Compound & Space group & System & Theory & Minimum optical phonon frequency ω_min at the Γ point (imaginary modes negative) [cm^-1] \\
\hline
Al2NbTi & Cmmm & - & DFT-PBEsol & 137.7 \\
ordered ZnSe0.5Te0.5 & R3m & +1.5% biaxial strain parallel to (0001) & DFT-r2SCAN & 49.63 \\